Computed values

r2SCAN meta-GGA run on YPb2 [Cmcm] finished: largest Y–ligand distance in the first coordination shell = 3.965 angstrom